{"formula": "Ti5C4N", "sg": "R-3m", "case": "neutral N vacancy", "xc": "DFT-r2SCAN", "change of the net moment by a vacancy [μB]": 0.00}
{"formula": "Cd2Hg2MgSe5", "sg": "I-4m2", "case": "neutral cadmium monovacancy (V(Cd))", "xc": "r²SCAN+rVV10", "change of the net moment by a vacancy [μB]": 0.00}
{"formula": "TaBi3O7", "sg": "P-1", "case": "neutral oxygen monovacancy (V(O))", "xc": "DFT-r2SCAN", "change of the net moment by a vacancy [μB]": 0.00}
{"formula": "2H-cuprous aluminate", "case": "neutral oxygen monovacancy (V(O))", "xc": "DFT-HSE06", "change of the net moment by a vacancy [μB]": 0.00}
{"formula": "AlGa3N4", "sg": "P-4m2", "case": "neutral nitrogen monovacancy (V(N))", "xc": "DFT-r2SCAN", "change of the net moment by a vacancy [μB]": 1}
{"formula": "CaAu4Sn12", "sg": "Im-3", "case": "neutral Sn vacancy", "xc": "DFT-r2SCAN", "change of the net moment by a vacancy [μB]": 0.00}
{"formula": "strontium azide (Sr(N3)2)", "sg": "Fddd", "case": "neutral nitrogen monovacancy (V(N))", "xc": "DFT-r2SCAN", "change of the net moment by a vacancy [μB]": 1}
{"formula": "ZnTi2N", "sg": "Cmcm", "case": "neutral nitrogen monovacancy (V(N))", "xc": "DFT-r2SCAN", "change of the net moment by a vacancy [μB]": 0.89}
{"formula": "MgZrO3", "sg": "R3c", "case": "neutral O vacancy", "xc": "DFT-r2SCAN", "change of the net moment by a vacancy [μB]": 0.00}
{"formula": "CdCu2SiSe4", "sg": "I-42m", "case": "neutral copper monovacancy (V(Cu))", "xc": "DFT-r2SCAN", "change of the net moment by a vacancy [μB]": 0.00}
{"formula": "AgY4S2", "sg": "Cmcm", "case": "neutral yttrium monovacancy (V(Y))", "xc": "DFT-r2SCAN", "change of the net moment by a vacancy [μB]": 0.00}
{"formula": "Ga2Ag2SeS3", "sg": "C2", "case": "neutral silver monovacancy (V(Ag))", "xc": "r²SCAN+rVV10", "change of the net moment by a vacancy [μB]": 0.00}
{"formula": "CuInTe2", "sg": "I-42d", "case": "neutral Cu vacancy", "xc": "DFT-r2SCAN", "change of the net moment by a vacancy [μB]": 0.00}
{"formula": "Hf2AcN3", "sg": "Immm", "case": "neutral nitrogen monovacancy (V(N))", "xc": "DFT-r2SCAN", "change of the net moment by a vacancy [μB]": 0.00}
{"formula": "ZnPd3Hf2", "sg": "P-3m1", "case": "neutral zinc monovacancy (V(Zn))", "xc": "DFT-r2SCAN", "change of the net moment by a vacancy [μB]": 0.00}
{"formula": "Zr3GeN2", "sg": "P63/mmc", "case": "neutral N vacancy", "xc": "DFT-r2SCAN", "change of the net moment by a vacancy [μB]": 0.00}
{"formula": "ScPd", "sg": "Pm-3m", "case": "neutral Pd vacancy", "xc": "DFT-r2SCAN", "change of the net moment by a vacancy [μB]": 0.00}
{"formula": "Sc11Ge10", "sg": "I4/mmm", "case": "neutral scandium monovacancy (V(Sc))", "xc": "DFT-r2SCAN", "change of the net moment by a vacancy [μB]": 0.00}
{"formula": "In2CdAu2", "sg": "P63/mmc", "case": "neutral gold monovacancy (V(Au))", "xc": "DFT-r2SCAN", "change of the net moment by a vacancy [μB]": 0.00}
{"formula": "bilayer strontium ruthenate (Sr3Ru2O7)", "sg": "I4/mmm", "case": "neutral oxygen monovacancy (V(O))", "xc": "DFT-r2SCAN", "change of the net moment by a vacancy [μB]": 0.22}
{"formula": "SnGaAgSe4", "sg": "I-4", "case": "neutral selenium monovacancy (V(Se))", "xc": "DFT-r2SCAN", "change of the net moment by a vacancy [μB]": 0.00}
{"formula": "Be2HgTe3", "sg": "Cc", "case": "neutral tellurium monovacancy (V(Te))", "xc": "r²SCAN+rVV10", "change of the net moment by a vacancy [μB]": 0.00}
{"formula": "kesterite-type CZTSe", "case": "neutral copper monovacancy (V(Cu))", "xc": "DFT-r2SCAN", "change of the net moment by a vacancy [μB]": 0.00}
{"formula": "ZnSc2N", "sg": "P4/nmm", "case": "neutral nitrogen monovacancy (V(N))", "xc": "DFT-r2SCAN", "change of the net moment by a vacancy [μB]": 0.40}